First-principles data

NbSn4S6Se4 (space group P3m1) by HSE06+D3(BJ) → calculated energy band gap 0.0 eV
BaMg2LaCo (space group P4/mmm) by HSE06 → calculated energy band gap 0.0 eV
TaNb2Si6 (space group P1) by HSE06 → calculated energy band gap 0.0 eV
ordered Zr0.375Ti0.625Si (space group Pm) by HSE06 → calculated energy band gap 0.0 eV
Si3N (space group Cmmm), external pressure of 3 GPa by HSEsol → calculated energy band gap 0.0 eV
Ru7Ni (space group Pmmm) by HSE06 → calculated energy band gap 0.0 eV
Ca2ZnNSb (space group P2_1/m), under biaxial strain of +1% in the (100) plane by r2SCAN → calculated energy band gap 0.6 eV
Ti4Mn3Ru (space group Pmmm) by r2SCAN (remark: doubtful) → calculated energy band gap 0.0 eV